Calculated properties

r²SCAN predicts that C replacing As paired with Si replacing B in cubic boron monoarsenide (charge 0, C3v symmetry, local vibrational mode: the 5th highest of 9, in a phonon gap) has a largest single-atom fractional contribution to the mode kinetic energy among the 3 B neighbors 1.72 Å away from the C of the defect of 0.22, a fraction of the mode's kinetic energy on a B atom 1.72 Å from the defect's C atom (2nd largest fraction among 3 such atoms) of 0.22, a fraction of the mode's kinetic energy on a B atom 1.72 Å from the defect's C atom (3rd largest fraction among 3 such atoms) of 0.19, a fraction of the mode's kinetic energy localized on the defect's Si atom of 0.10 and a fraction of the mode's kinetic energy localized on the defect's C atom of 0.06.
r²SCAN+rVV10 predicts that the band of the Al-O stretch of OH2 bonded to Al (mixed with the motion of the slab's own bonds; 3 modes per cell) on AlN(0001) with OH and H$_{2}$O coadsorbed in a 3:1 ratio and occupying all top-layer Al sites (simulation cell of 1.0 nm²) (remark: the slab has an unscreened polarization field; noisy force constants) has an intensity-weighted average harmonic wavenumber of 603 cm-1 and a harmonic frequency with H replaced by D of 592 cm-1.
HSE gives interstitial Al inside the layer in free-standing monolayer 2H-WS2 (remark: the same atoms are lower as another defect; such values missed their lab check) a (0/−) charge transition level above the VBM of 1.62 eV, a (0/−) charge transition level below the CBM of 0.74 eV and a CTL (0/-1) w.r.t. vacuum of -4.49 eV.
RPBE//rev-vdW-DF2 gives the CH$_{3}$CH(CH$_{3}$)NCCH$_{2}$ adsorbate on a Ni/Si-terminated NiSi(010) slab (bulk axes b < a < c) (remark: the same calculation in rev-vdW-DF2 missed its lab check) an adsorbate binding energy (negative = attractive) of -1.47 eV and a formation energy relative to CH$_{4}$(g), NH$_{3}$(g) and H$_{2}$(g) of 5.31 eV.
r²SCAN with HSE06 band edges predicts that Se replacing S in zinc-blende cadmium monosulfide has an only stable charge state q of 0.00 e.
HSE06 ΔSCF on r²SCAN geometries predicts that an O atom (of a hydroxyl; neighbours Ga at 1.93 Å (which has 4 O), Ga at 1.98 Å (5 O); H at 1.003 Å; 1.0 Å from the defect) at interstitial H (charge +1; as a hydroxyl; nearest metals Ga at 2.3 Å, Ga at 2.4 Å, Ga at 2.7 Å, Ga at 3.0 Å and Ga at 3.0 Å) in amorphous In-Ga-Zn-O (In:Ga:Zn = 1:4:1) (remark: a learned potential made the glass; without the cell's charged background, about 0.2 eV higher per unit of positive charge) has an O 1s core-level shift (CLS) from the mean O binding energy in the pristine film of 1.28 eV.
r²SCAN+rVV10 predicts that the band of the Al-O stretch of OH bonded to Al and In (2 modes per cell) at the reacting site before the step O-H* + O-AlMe2* → (O)2AlMe* + CH4 (earlier: AlMe3 monomer binds at O-H and loses Me as CH4) on OH-terminated amorphous InGaZnO$_{4}$ (6.9 OH nm⁻²) (simulation cell of 1.2 nm²) (remark: not checked against measurements; one small patch, and a learned potential made the glass; noisy force constants) has an IR intensity per cell with the field normal to the surface of 13 km/mol.
r²SCAN+rVV10 predicts that a rearranged, initially bare monoclinic ZrO$_{2}$(001) surface at an adsorbed HF coverage of 8.4 nm⁻² (cell area 1.07 nm²) (remark: a rebuilt layer, which a real surface needn't reach) has a q_H from Bader charge analysis, averaged over added H with 1 O in the first coordination shell of 0.63 e and a ⟨d(H–O)⟩ for added H bonded to 1 O of 0.969 Å.